CsLuNiSe3 (P21/m); r²SCAN+rVV10; volume: 29.1 Å³ per atom
Tm5In3 (P63/mcm); r2SCAN meta-GGA; volume: 27.6 Å³ per atom